Task: estimate the GAM result for Mg2Mo4NiRh5 in I4/mmm ((001) biaxial strain, ε = +1%).
Answer: computed band gap 0.00 eV

Task: estimate the DFT-HSE06 result for Ba2InSbP in P21/m (1 GPa).
Answer: computed band gap 0.00 eV